Within r2SCAN, Mg at the Zr position complexed with Cl at the O position (Mg_Zr–Cl_O) in monoclinic ZrO2 (charge +3, on the O site with 3 Zr at 2.05 to 2.16 Å, atom: Cl with 2 O at 1.64 to 1.65 Å, 1 Mg at 2.44 Å and 4 Zr at 2.82 to 3.16 Å, part of the defect) is found to have a Cl Bader charge q (ground state) of 0.84 e.
Within r2SCAN on r2SCAN+rVV10 geometries, a Cl atom (bonded to Hf; one of 2 alike) of intact adsorbed HfCl4 on bare zinc-blende ZnS(110) (coverage 0.82 per nm²) is found to have a ground-state q_Bader(Cl) of -0.56 e, a Q_Bader of Cl (final state, incl. core-hole charge) of 0.11 e and a Bader electrons gained by the adsorbate upon core-hole creation (overestimates the charge transfer) of 0.21.
Within r2SCAN on r2SCAN+rVV10 geometries, a Cl atom (in BClHO; bonded to B; accepting an H bond from O) of the adsorbed product of the step O-BCl2* + H2O → O-BCl(OH)* + HCl (earlier: BCl3 binds at O-H and loses Cl as HCl) on amorphous InGaZnO4 with 6.9 OH per nm² (coverage 0.86 per nm²) (remark: one small patch, and a learned potential made the glass; the surface is metastable, as it has a lower form; the product may have lower forms) is found to have a ground-state q_Bader(Cl) of -0.74 e, a Q_Bader of Cl (final state, incl. core-hole charge) of 0.04 e and a Bader electrons gained by the adsorbate upon core-hole creation (overestimates the charge transfer) of 0.17.
A Cl interstitial (Cl_i) in IrO2 (P42/mnm) (another low site, Cl takes a site of O and pushes that atom out, Cl next to 3 Ir and 4 O, host O displaced off the lattice sites, 0.26 Å from the nearest ideal O site) was studied in r2SCAN, where its Cl Bader charge equals -0.29 e and its Bader atomic volume of chlorine equals 15.2 Å3.